Simulation summary

* WReS₄, 2D form: DFT (LDA) work function 4.6 eV
* GaGeInTe$_4$, nanosheet: DFT (LDA) (remark: doubtful) work function 5.3 eV
* MoReSe4, sheet, -0.5% uniaxial strain along a shortest lattice vector: r2SCAN+SOC work function 4.5 eV
* Nb$_2$PdS$_6$, nanosheet: rev-vdW-DF2 work function 5.8 eV